| formula | space group | theory | result |
|---|---|---|---|
| scheelite-type CaMoO₄(001) slab | - | DFT (r2SCAN) | specific surface energy 0.56 J m⁻² |
| Hf₂CuSi₂(110) slab | P4/mbm | DFT (r2SCAN) | specific surface energy 1.88 J m⁻² |
| Ti₂VPd(102) slab | P4/mmm | DFT (r2SCAN) | specific surface energy 2.06 J m⁻² |
| Na₂LiTiF₆ | P2₁/c | r2SCAN+U | calculated direct gap E_g^dir 2.06 eV |